Simulation summary

We ran HSE06 hybrid DFT on Cd incorporated on the Zn sublattice (Cd<sub>Zn</sub>) in cubic BeTe<sub>4</sub>Zn<sub>3</sub> (P-43m) (1 of 12 replaced) (remark: doubtful: it includes the strain energy of another functional's geometry) and found that its substitution energy E<sub>sub</sub> is 0.17 eV. We ran PET-MAD-S 1.6 (machine-learned potential) on Sn substituting for Al in PdAl (P213) (1 in 16) and found that its substitution energy E<sub>sub</sub> is 1.23 eV. When Ag incorporated on the Mg sublattice (Ag<sub>Mg</sub>) in rhombohedral GeLa<sub>2</sub>MgO<sub>6</sub> (R-3) (1 of 4 replaced) is calculated with r2SCAN meta-GGA, the substitution energy E<sub>sub</sub> is 7.49 eV. We ran DFT (PBEsol) on Hg incorporated on the In sublattice (Hg<sub>In</sub>) in cubic InPd<sub>7</sub> (Fm-3m) (1 of 4 replaced) and found that its substitution energy E<sub>sub</sub> is 1.26 eV. When La incorporated on the Y sublattice (La<sub>Y</sub>) in cubic GaPdY<sub>2</sub> (Fm-3m) (1 of 16 replaced) is calculated with DFT (PBEsol), the substitution energy E<sub>sub</sub> is 0.43 eV. We ran WC on Li incorporated on the Ag sublattice (Li<sub>Ag</sub>) in rhombohedral AgCu<sub>2</sub>GaSc<sub>4</sub> (R-3m) (1 of 4 replaced) (remark: doubtful: it includes the strain energy of another functional's geometry) and found that its substitution energy E<sub>sub</sub> is 0.99 eV. When V substituting for Sn in A15 Nb3Sn (Pm-3n) (1 in 8) is calculated with r2SCAN meta-GGA, the substitution energy E<sub>sub</sub> is 0.59 eV. We ran optB88-vdW on Pb incorporated on the Sn sublattice (Pb<sub>Sn</sub>) (4-fold site) in orthorhombic Mg<sub>2</sub>Sn<sub>2</sub>Sr (Cmme) (1 of 12 replaced) (remark: doubtful: it includes the strain energy of another functional's geometry) and found that its substitution energy E<sub>sub</sub> is 0.17 eV. We ran SCAN+rVV10 on Pd incorporated on the Cd sublattice (Pd<sub>Cd</sub>) in chalcopyrite CdP<sub>2</sub>Si (1 of 10 replaced) (remark: doubtful: it includes the strain energy of another functional's geometry) and found that its substitution energy E<sub>sub</sub> is 0.56 eV. We ran DFT-LDA on Sn incorporated on the As sublattice (Sn<sub>As</sub>) (site 4 of 4) in orthorhombic AlAs<sub>6</sub>Ga<sub>3</sub>In<sub>2</sub> (Pmm2) (1 of 12 replaced) (remark: doubtful: it includes the strain energy of another functional's geometry) and found that its substitution energy E<sub>sub</sub> is 1.22 eV. We ran r2SCAN meta-GGA on O incorporated on the N sublattice (O<sub>N</sub>) (next to 1 Ti and 5 Zr) in tetragonal ordered Zr<sub>0.75</sub>Ti<sub>0.25</sub>N (I4/mmm) (1 of 16 replaced) and found that its substitution energy E<sub>sub</sub> is -1.52 eV. We ran DFT-LDA on Y incorporated on the Np sublattice (Y<sub>Np</sub>) in trigonal H<sub>3</sub>Np (P-3m1) (1 of 12 replaced) (remark: doubtful: it includes the strain energy of another functional's geometry) and found that its substitution energy E<sub>sub</sub> is -2.48 eV. When Bi incorporated on the Se sublattice (Bi<sub>Se</sub>) (site 2 of 8) in triclinic Se<sub>8</sub>V<sub>9</sub> (P1) (1 of 16 replaced) is calculated with mBEEF (remark: doubtful: it includes the strain energy of another functional's geometry), the substitution energy E<sub>sub</sub> is 2.11 eV. We ran PET-OMAD-S (machine-learned potential) on Mg incorporated on the Bi sublattice (Mg<sub>Bi</sub>) (site 2 of 4) in tetragonal Bi<sub>9</sub>La<sub>2</sub>Sr (P4/mmm) (1 of 18 replaced) and found that its substitution energy E<sub>sub</sub> is -0.51 eV. When Cd incorporated on the Ir sublattice (Cd<sub>Ir</sub>) in trigonal IrSn (P-3m1) (1 of 18 replaced) is calculated with DFT (PBEsol), the substitution energy E<sub>sub</sub> is 0.37 eV. When W incorporated on the Sn sublattice (W<sub>Sn</sub>) in cubic SnTa<sub>3</sub> (Pm-3n) (1 of 8 replaced) is calculated with r2SCAN meta-GGA, the substitution energy E<sub>sub</sub> is -0.18 eV. We ran DFT (PBEsol) on P incorporated on the B sublattice (P<sub>B</sub>) in monoclinic BMg<sub>2</sub> (C2/m) (1 of 18 replaced) and found that its substitution energy E<sub>sub</sub> is -0.07 eV. When vanadium incorporated on the W sublattice in tetragonal C<sub>4</sub>Ti<sub>3</sub>W (I4/mmm) (1 of 4 replaced) is calculated with TM (remark: doubtful: it includes the strain energy of another functional's geometry), the substitution energy E<sub>sub</sub> is -0.49 eV. We ran r²SCAN+SOC on As incorporated on the Te sublattice (As<sub>Te</sub>) in orthorhombic Cd<sub>3</sub>PbSe<sub>3</sub>Te (Pmm2) (1 of 4 replaced) (remark: doubtful: it includes the strain energy of another functional's geometry) and found that its substitution energy E<sub>sub</sub> is 1.51 eV. We ran HSE06 hybrid DFT on Na incorporated on the Hf sublattice (Na<sub>Hf</sub>) in trigonal HfSnZr (P31m) (1 of 9 replaced) and found that its substitution energy E<sub>sub</sub> is 1.75 eV. We ran HSE06 hybrid DFT on Sb incorporated on the S sublattice (Sb<sub>S</sub>) (site 3 of 3) in wurtzite-stannite Cu<sub>2</sub>HgS<sub>4</sub>Si (1 of 16 replaced) and found that its substitution energy E<sub>sub</sub> is 2.21 eV. When Ir incorporated on the Ta sublattice (Ir<sub>Ta</sub>) (6-fold site) in tetragonal B<sub>2</sub>Ta<sub>3</sub> (P4/mbm) (1 of 18 replaced) is calculated with HSE06 hybrid DFT, the substitution energy E<sub>sub</sub> is 1.86 eV. We ran HSE06 hybrid DFT on Al substituting for In in zinc-blende InSb (F-43m) (1 in 16) (remark: doubtful: it includes the strain energy of another functional's geometry) and found that its substitution energy E<sub>sub</sub> is -0.07 eV. We ran r2SCAN meta-GGA on Pb incorporated on the B sublattice (Pb<sub>B</sub>) (site 2 of 5) in monoclinic B<sub>7</sub>Mg (C2/m) (1 of 56 replaced) and found that its substitution energy E<sub>sub</sub> is 7.19 eV. When N substituting for O in a sheet of TeO3 (1 in 24) is calculated with HSE06 hybrid DFT (remark: doubtful: it includes the strain energy of another functional's geometry), the substitution energy E<sub>sub</sub> is 4.54 eV. When Ni incorporated on the Al sublattice (Ni<sub>Al</sub>) (4-fold site) in monoclinic Al<sub>2</sub>La<sub>2</sub>Pd (C2/m) (1 of 12 replaced) is calculated with r²SCAN+rVV10, the substitution energy E<sub>sub</sub> is 0.81 eV. We ran HSE06 hybrid DFT on Ga substituting for Hg in Hg2As3Br (C2/c) (1 in 12) (remark: doubtful: it includes the strain energy of another functional's geometry) and found that its substitution energy E<sub>sub</sub> is 0.25 eV. We ran MACE-MPA-0 (machine-learned potential) on Pb incorporated on the In sublattice (Pb<sub>In</sub>) (next to 1 P and 3 Sb) in monoclinic GaInPSb (Cm) (1 of 9 replaced) and found that its substitution energy E<sub>sub</sub> is 0.81 eV. We ran DFT (PBEsol) on Al incorporated on the B sublattice (Al<sub>B</sub>) in triclinic As<sub>6</sub>BGaIn<sub>4</sub> (P1) (1 of 4 replaced) and found that its substitution energy E<sub>sub</sub> is -2.61 eV. We ran DFT (PBEsol) on Pb incorporated on the Hf sublattice (Pb<sub>Hf</sub>) (site 2 of 2) in tetragonal ordered Hf<sub>0.6</sub>Ti<sub>0.4</sub>N (I4/mmm) (1 of 15 replaced) and found that its substitution energy E<sub>sub</sub> is 8.04 eV. We ran HSE06 hybrid DFT on As incorporated on the N sublattice (As<sub>N</sub>) (next to 2 Ga and 2 In) in orthorhombic ordered In<sub>0.2</sub>Ga<sub>0.8</sub>N (Imm2) (1 of 15 replaced) (remark: doubtful: it includes the strain energy of another functional's geometry) and found that its substitution energy E<sub>sub</sub> is 2.46 eV. We ran AM05 on Cd substituting for Ga in Cu2InGaSe4 (I-42m) (1 in 4) and found that its substitution energy E<sub>sub</sub> is 0.61 eV.